DFT results

With DFT-r2SCAN, we obtain for VTaB4 [#71] an unscreened Drude plasma energy of 4.84 eV, a −Re(ε)/Im(ε) at a wavelength of 633 nm of 0.81, a total solar absorptance of an opaque surface of 32 %, a T_vis of a 10 nm film of 27 % and a mean interband ε″ (800–2500 nm) of 67.
Calculations on Pt2YGeSi [#129] with DFT-r2SCAN yield an unscreened Drude plasma energy of 4.91 eV, a smallest principal value of unscreened ħω_p of 4.05 eV, a lowest plasmon energy ħω_pl of 18.11 eV, a −Re(ε)/Im(ε) at a wavelength of 633 nm of 0.15, a total solar absorptance of an opaque surface of 45 % and a T_vis of a 10 nm film of 40 %.
Calculations on Rh3La2Ca2 [#166] with DFT-r2SCAN yield an unscreened Drude plasma energy of 3.25 eV, a smallest principal value of unscreened ħω_p of 1.85 eV, a lowest plasmon energy ħω_pl of 10.87 eV, a −Re(ε)/Im(ε) at a wavelength of 633 nm of 0.28, a total solar absorptance of an opaque surface of 44 % and a T_vis of a 10 nm film of 34 %.
Calculations on Mg2GdEu [#123] with DFT-r2SCAN yield an unscreened Drude plasma energy of 2.34 eV, a lowest plasmon energy ħω_pl of 10.49 eV, a −Re(ε)/Im(ε) at a wavelength of 633 nm of 0.06, a total solar absorptance of an opaque surface of 47 %, a T_vis of a 10 nm film of 35 % and a mean interband ε″ (800–2500 nm) of 27.
With DFT-r2SCAN, we obtain for Mn3Co4Ge [I4/mmm] an unscreened Drude plasma energy of 2.98 eV, a smallest principal value of unscreened ħω_p of 2.92 eV, a total solar absorptance of an opaque surface of 47 %, a T_vis of a 10 nm film of 19 % and a mean interband ε″ (800–2500 nm) of 30.
With DFT-r2SCAN, we obtain for Zn4RhNi2 [#139] an unscreened Drude plasma energy of 4.74 eV, a smallest principal value of unscreened ħω_p of 3.98 eV, a lowest plasmon energy ħω_pl of 13.38 eV, a −Re(ε)/Im(ε) at a wavelength of 633 nm of 0.52, a total solar absorptance of an opaque surface of 38 % and a T_vis of a 10 nm film of 31 %.
With DFT-r2SCAN, we obtain for GaIrNb [#187] an unscreened Drude plasma energy of 5.75 eV, a smallest principal value of unscreened ħω_p of 4.71 eV, a lowest plasmon energy ħω_pl of 13.37 eV, a total solar absorptance of an opaque surface of 45 %, a T_vis of a 10 nm film of 14 % and a width of the hyperbolic region of 0.16 eV.
With DFT-r2SCAN, we obtain for Co2TaZr [#38] an unscreened Drude plasma energy of 3.87 eV, a smallest principal value of unscreened ħω_p of 3.20 eV, a lowest plasmon energy ħω_pl of 17.51 eV, a total solar absorptance of an opaque surface of 42 %, a T_vis of a 10 nm film of 18 % and a width of the hyperbolic region of 0.00 eV.
Calculations on Rh3Ca2Sb [#166] with DFT-r2SCAN yield an unscreened Drude plasma energy of 3.63 eV, a smallest principal value of unscreened ħω_p of 3.24 eV, a lowest plasmon energy ħω_pl of 9.67 eV, a −Re(ε)/Im(ε) at a wavelength of 633 nm of 0.57, a total solar absorptance of an opaque surface of 38 % and a T_vis of a 10 nm film of 31 %.
With DFT-r2SCAN, we obtain for AlZr4C3 [#194] an unscreened Drude plasma energy of 3.09 eV, a smallest principal value of unscreened ħω_p of 1.62 eV, a lowest plasmon energy ħω_pl of 16.71 eV, a total solar absorptance of an opaque surface of 50 %, a T_vis of a 10 nm film of 28 % and a width of the hyperbolic region of 0.00 eV.
Calculations on NiIr2Pt [Pmm2] with DFT-r2SCAN yield an unscreened Drude plasma energy of 5.87 eV, a smallest principal value of unscreened ħω_p of 5.10 eV, a −Re(ε)/Im(ε) at a wavelength of 633 nm of 0.77, a total solar absorptance of an opaque surface of 22 %, a T_vis of a 10 nm film of 11 % and a width of the hyperbolic region of 0.00 eV.
Calculations on AlInY6 [#123] with DFT-r2SCAN yield an unscreened Drude plasma energy of 2.69 eV, a smallest principal value of unscreened ħω_p of 2.63 eV, a lowest plasmon energy ħω_pl of 12.57 eV, a −Re(ε)/Im(ε) at a wavelength of 633 nm of 0.66, a total solar absorptance of an opaque surface of 42 % and a T_vis of a 10 nm film of 36 %.
Calculations on RuCoBiO6 [#149] with r2SCAN+U yield an unscreened Drude plasma energy of 1.63 eV, a lowest plasmon energy ħω_pl of 10.25 eV, a total solar absorptance of an opaque surface of 67 %, a T_vis of a 10 nm film of 59 %, a width of the hyperbolic region of 0.00 eV and a mean interband ε″ (800–2500 nm) of 12.
Calculations on HfZrAu6 [Pmm2] with DFT-r2SCAN yield an unscreened Drude plasma energy of 4.54 eV, a smallest principal value of unscreened ħω_p of 3.66 eV, a lowest plasmon energy ħω_pl of 12.04 eV, a total solar absorptance of an opaque surface of 44 %, a T_vis of a 10 nm film of 27 % and a width of the hyperbolic region of 0.00 eV.
Calculations on LaPd12Bi3 [P4/mmm] with DFT-r2SCAN yield an unscreened Drude plasma energy of 2.90 eV, a smallest principal value of unscreened ħω_p of 1.75 eV, a lowest plasmon energy ħω_pl of 19.91 eV, a total solar absorptance of an opaque surface of 41 %, a T_vis of a 10 nm film of 17 % and a width of the hyperbolic region of 0.00 eV.
Calculations on MgLaCa [#107] with DFT-r2SCAN yield an unscreened Drude plasma energy of 2.36 eV, a smallest principal value of unscreened ħω_p of 1.49 eV, a lowest plasmon energy ħω_pl of 9.99 eV, a −Re(ε)/Im(ε) at a wavelength of 633 nm of 0.83, a total solar absorptance of an opaque surface of 35 % and a T_vis of a 10 nm film of 38 %.